Calculations on a top Ga atom (originally bonded to 3 N and 2 Cl) carrying 1 OiPr (the surface has 1 Cl fewer) on GaN(0001) at θ(Cl) = 0.75 ML with respect to top-layer Ga (1.05 nm² cell) with r2SCAN+rVV10 (remark: the polar slab has an unscreened field) yield a Bader net atomic charge (NAC) of Ga of 1.73 e, a combined Bader charge of the ligands of -0.62 e, an outward relaxation of the Ga atom of 0.03 Å, a shortest Ga–surface bond length of 1.94 Å and a remaining back-bond count of the Ga atom to the surface of 4.